Computed values

Sc6Si2C (space group Fm-3m), (111) surface, 15.0 Å film
functional: HSE12s
vacuum work function: 3.76 eV